First-principles data

low-density a-InGaZnO4 (ρ = 5.53 g/cm³), H atom (neighbours Zn at 1.61 Å (which has 3 O), In at 2.13 Å (4 O); nearest O at 2.50 and 2.81 Å) at an O vacancy with one H 2.6 Å away (charge 0; as H on metal; the missing O was bonded to 1 Ga and 3 Zn; the metals nearest to the vacant site are Ga at 2.0 Å, Zn at 2.3 Å, Zn at 2.6 Å, Zn at 2.8 Å and Zn at 3.3 Å) by LAK on r²SCAN geometries (remark: not checked against measurements; a learned potential made the glass; the structure isn't a minimum in HSE06; it may ionize in a larger cell; this form is never the stable one in HSE06) -> ¹H isotropic hyperfine coupling constant 24.2 MHz, ¹H hyperfine coupling tensor principal component (smallest in magnitude) 22.8 MHz, second-strongest principal hyperfine coupling to the hydrogen-1 nucleus 23.0 MHz, ¹H HFCC (largest-magnitude principal component) 26.9 MHz
otherwise clean (110)-oriented InP surface, reaction CH3* → CH2* + H* (decomposition of an adsorbed fragment; the group's H moves to a surface P atom that is three or more bonds from its site, and its C atom bonds to a surface In atom that is two bonds from its site) at two bonded surface atoms (In-CH3 and P-H), 1.47 nm² cell by transition-state theory on HSE06-D3(BJ)//r²SCAN+rVV10 (remark: r2SCAN+rVV10 missed its lab check on barriers) -> log10 of k in 1/s for the activated step at a temperature of 400 °C -9.2, log10 of k in 1/s for the activated step at a temperature of 550 °C -5.2, log10 of k in 1/s for the activated step at a temperature of 700 °C -2.5
amorphous Hf2Si2O5N2, reaction Hf-N + HCl → Hf-Cl + H-N of one molecule with one Hf-N bond, at one 2.55 Å bond picked as typical, with the attacked Hf bonded to 3 N and 3 O, and the leaving N to 2 Si and 2 Hf at angles of 94°, 97° and 132° to the bond, in the product by r²SCAN+rVV10 (remark: a learned potential made the glass; other bonds change too; the molecule falls apart with no barrier; the attacked bond doesn't fully break) -> distance of the departing nitrogen atom from the attacked hafnium atom 3.00 angstrom, internuclear distance r between the attacked hafnium and the chlorine of the attacking molecule 2.69 angstrom, Cl(molecule)–H(transferred) distance 2.71 angstrom, r(leaving N···transferred H) 1.03 angstrom
subsurface O migration toward the (111) surface of Pd, the most weakly bound atom of an adsorbed layer of 10.1 O atoms/nm² (6 per cell), with the others left on the surface, from its most stable site up to 2.15 Å deep to that on the surface by r²SCAN+rVV10 + harmonic transition-state theory on rescaled rev-vdW-DF2 geometries and vibrations (remark: not checked against measurements; a host atom moved far off its site; metastable, as a structure with a displaced host atom lies lower; the highest saddle may be that of a move along the surface; rough, as the saddle is mainly a motion of other atoms; the saddle leads to a state with another adatom moved) -> log₁₀ k (T = 200 °C, k in s⁻¹) 3.5, log₁₀ k (T = 300 °C, k in s⁻¹) 5.3, log₁₀ k (T = 400 °C, k in s⁻¹) 6.5
O vacancy plus H close to the interface between Al2O3 and the (0001) face of GaN, 1.1 Å into the amorphous Al2O3 from interface 2, the N face, (000-1), of GaN against Al2O3 by hybrid DFT (HSE06) (remark: one site in one model; the defect moves or rebonds away from this site; a lower structure may be missing; the passivant doesn't stay bonded at the defect; its depth differs with its charge; not checked against measurements) -> E_b vs. free H atom (E_F = E_V of GaN, positive when bound) 3.28 eV, binding energy relative to an isolated H atom with the Fermi level at midgap of GaN (positive = bound) 1.68 eV
β-Si3N4(0001) surface with 6.0 OH/nm² and 6.0 NH/nm², one impact of a neutral 25 eV Ar atom, incident along the normal, on a line that passes 1.51 Å from H 1.1 Å above the top and 0.44 Å from H 0.5 Å above the top, slab at 0 K, depths below the host's highest atom, negative above it by r²SCAN molecular dynamics (remark: one trajectory, not a mean) -> potential energy change ΔV at 1.2 fs along the trajectory -0.03 eV, potential energy change ΔV at 7.1 fs along the trajectory 0.07 eV, potential energy change ΔV at 13 fs along the trajectory 1.02 eV, potential energy change ΔV at 19 fs along the trajectory 4.90 eV, potential energy change ΔV at 24.9 fs along the trajectory 9.90 eV, potential energy change ΔV at 26.6 fs along the trajectory 10.55 eV
HCOOH(ads) → HCOO(ads) + H(ads) on Mo(110) at a CH2CHCH2 precoverage of 2.7 nm⁻², 1.12 nm² cell by rev-vdW-DF2 (remark: this method missed its lab check on clean surfaces' barriers; any barrier to entering the layer is left out; further bonds break past the saddle) -> transition-state energy referenced to the vapor-phase reactant -1.12 eV
gaseous TeF, name: tellurium monofluoride by binary-encounter-Bethe (BEB) theory on G0W0 levels//ωB97X-D3(BJ) (remark: not checked against measurements) -> electron-impact TICS at 70 eV 6.13 Å², electron-impact TICS at 100 eV 5.86 Å², electron-impact TICS at 200 eV 4.60 Å², electron-impact TICS at 500 eV 2.70 Å², electron-impact TICS at 1000 eV 1.64 Å²
RhAl (Pm-3m), dissolved Co, rich limits set by the pure elements or spontaneous vacancies, ignoring other compounds by PBEsol on r²SCAN geometries (remark: the same calculation in r2SCAN missed its lab check) -> equilibrium E_a for Al-vacancy-assisted diffusion from the ground-state site, Rh-rich 2.82 eV, Al-rich equilibrium activation enthalpy of diffusion via V_Al, with its most stable site as the zero of energy 7.69 eV
AlN, complex of a native nitrogen interstitial and a native nitrogen interstitial (N_i–N_i), charge -1, spin 1/2, about C1 symmetry, nucleus: Al with 4 N at 1.80 to 1.86 Å, 2.58 Å from the atom with the most spin by PBEsol on HSE06 geometries (remark: the isotropic part lacks core polarization) -> isotropic component of the aluminum-27 hyperfine interaction 33.9 MHz, b(²⁷Al) = (A_∥ − A_iso)/2 2.95 MHz
In-Ga-Zn oxide (amorphous, 3:2:1 metal atomic ratio), O atom (bonded to 3 Ga; 2.03 Å from the defect) at interstitial H (charge -1; as a hydroxyl; nearest metals In at 2.6 Å, In at 2.6 Å, Ga at 2.7 Å, In at 2.7 Å and Ga at 3.0 Å) by DFT (r2SCAN) (remark: such values missed their lab check; a learned potential made the glass; it may ionize in a larger cell; metals trap two of the electrons, and in HSE06 such forms are almost never as stable as charge +1) -> NQCC C_Q for ¹⁷O 4.90 MHz, electric field gradient asymmetry parameter 0.14
ZnF2(110) carrying one additional ZnF2 formula unit, reaction Zn* + F* + HCOOH(g) → Zn(HCOO)* + HF(g) at the added Zn atom (originally bonded to 5 F), 1.65 nm² cell by rev-vdW-DF2//r²SCAN+rVV10 (remark: not checked against measurements) -> ΔE of ligand uptake -0.58 eV
monoclinic ZrO2 (P21/c), interstitial Fe, charge +3, 3 unpaired electrons, no free-carrier scattering, 1e20 defects/cm³, averaged over directions by r²SCAN + T-matrix and Boltzmann transport (remark: this method missed its lab check on dopants that give free carriers; the defect's scattering is probably a little low; leaves out scattering by the defect's spin or reorientation; the host's anharmonic force constants fit less well than usual) -> k_L (T = 200 K) 12.4 W/m-K, k_L (T = 400 K) 6.86 W/m-K, k_L (T = 600 K) 4.97 W/m-K
silanol-terminated SiO2 (α-cristobalite, (101) face) with 4.9 single ≡Si–OH sites per nm², surface O atom (bonded to H and Si, and to Ga of the adsorbate; donating an H bond to O; 0.1 Å below the adsorbate-free surface's top heavy atom) beside intact adsorbed GaBr3, coverage 0.61 per nm² by r²SCAN ΔSCF on r²SCAN+rVV10 geometries (remark: its lab check passed, but had no case like this) -> O 1s core-level binding energy (CLBE, from the surface's pre-adsorption vacuum level, aligned to one measured peak) 539.49 eV, O 1s binding energy shift relative to the substrate peak 1.52 eV, O 1s initial-state shift vs. the substrate line 1.58 eV, O 1s final-state shift vs. the substrate line -0.06 eV
amorphous indium zinc oxide with an atomic In:Zn ratio of 1:2, O atom (bonded to 1 In and 3 Zn at 1.96 to 2.18 Å), defect-free, quenched sample 4 by DFT (r2SCAN) (remark: such values missed their lab check; a learned potential made the glass) -> NQCC C_Q for ¹⁷O -2.14 MHz, electric field gradient asymmetry parameter 0.56
Ge, substitutional nickel (Ni_Ge), in its lowest form at each charge by hybrid DFT (HSE06) (remark: the spin is unsure) -> relaxation volume in charge state 0 -6.8 Å^3, (dE_f/dε_∥)_min over orientations, (001) biaxial strain, tension positive, q = 0 22 meV/%, maximum dE_f/dε over defect orientations for biaxial tensile strain in the (001) plane, charge state 0 76 meV/%, rate of change of the formation energy with uniaxial-stress tensile strain along [110], q = 0, lowest value over orientations -4 meV/%, strain derivative of the defect formation energy for uniaxial stress along [110] (tensile strain positive), charge state 0, maximum over defect orientations 78 meV/%
cubic Sc2O3 (Ia-3), complex of a zirconium-on-scandium substitution and an aluminum-on-scandium substitution (Zr_Sc–Al_Sc), in its lowest form at each charge by DFT (r2SCAN) (remark: not checked against measurements) -> transition level ε(0/-1) measured from the VBM 4.33 eV, linear pressure coefficient of ε(0/-1) − E_VBM 16 meV/GPa, rate of change with pressure of E_C − E_T for the (0/-1) level -8 meV/GPa
theta-Al2O3, complex of an interstitial hydrogen atom and a fluorine-on-oxygen substitution (H_i–F_O), charge -1, spin 1/2, on the O site with 3 Al at a mean 1.83 Å, about C1 symmetry, nucleus: O with 3 Al at 1.78 to 1.85 Å, 3.37 Å from the atom with the most spin by r²SCAN on HSE06 geometries (remark: this charge is never the stable one) -> ¹⁷O quadrupolar coupling constant C_Q 2.94 MHz, spin-up minus spin-down electron count in the atom's Voronoi cell 0.055 electrons
the gas-phase dissociative ionization e⁻ + Sn(tBu)(NMe2)3 → Sn(tBu)(NMe2)2 + NMe2⁺ (rearranged) + 2 e⁻ by PBE0-D3(BJ)//ωB97X-D3(BJ) (remark: not checked against measurements) -> thermochemical threshold at 0 K 8.17 eV
oxygen interstitial defect in a-Ga-Zn-O, Ga/Zn = 1/2, mean over sites by DD-PBE0 (remark: a learned potential made the glass; not checked against measurements, and a related check on crystals missed) -> transition level ε(0/-2) measured down from the CBM 1.85 eV, transition level ε(0/-2) measured from the VBM 2.13 eV
hydroxyl-covered monoclinic HfO2(-111) with OH densities of 2.3 nm⁻² (terminal) and 2.3 nm⁻² (bridging), surface O atom (bonded to Hf, and to W of the adsorbate; accepting an H bond from O; level with the adsorbate-free surface's top heavy atom) beside the adsorbed product of the step O-W(NtBu)2(NMe2)* + H2O → O-W(NtBu)2(OH)* + HNMe2 (earlier: W(NtBu)2(NMe2)2 binds at O-H and loses NMe2 as HNMe2), coverage 0.76 per nm² by r²SCAN ΔSCF on r²SCAN+rVV10 geometries (remark: its lab check passed, but had no case like this; the product may have lower forms) -> O 1s core-level binding energy (CLBE, from the surface's pre-adsorption vacuum level, aligned to one measured peak) 535.41 eV, O 1s binding energy shift relative to the substrate peak 0.21 eV, O 1s initial-state shift vs. the substrate line 0.36 eV, O 1s final-state shift vs. the substrate line -0.15 eV
TiSi2 (Cmcm), free-standing 1.04 nm diameter [100] nanowire, 21 atoms per repeat, as Ti7Si14 by PBEsol on rescaled r²SCAN geometries (remark: not checked against measurements) -> excess energy with respect to bulk at 0 K 0.703 eV per atom, excess energy per unit nominal surface area at 0 K 2.08 J/m^2
HfSiO4 (I41/amd), iron-on-hafnium substitution (Fe_Hf), charge 0, spin 3, about C1 symmetry, nucleus: O with 1 Si at 1.62 Å, 1 Hf at 2.10 Å and 1 Fe at 2.12 Å, 2.12 Å from the atom with the most spin, mean of 2 alike by hybrid DFT (HSE06) (remark: the ground state is unsure) -> isotropic hyperfine parameter a for ¹⁷O -8.16 MHz, ¹⁷O dipolar hyperfine coupling T (A∥ = a_iso + 2T) -2.99 MHz, ¹⁷O quadrupolar coupling constant C_Q 2.94 MHz, asymmetry parameter η 0.73, spin-up minus spin-down electron count in the atom's Voronoi cell 0.098 electrons, N_s↑ − N_s↓ in the atom's PAW sphere 0.006 electrons
an extra O atom in amorphous Ta39Al14N47, mean over cells, without zero-point energy by RPBE on rescaled r²SCAN geometries (remark: not checked against measurements; a lower path may have been missed; an unconverged hop may be higher; for H in metallic glasses such barriers are mostly above the measured ones; a learned potential made the glass) -> permeability activation energy E_Φ per atom referenced to ³O2(g) -1.54 eV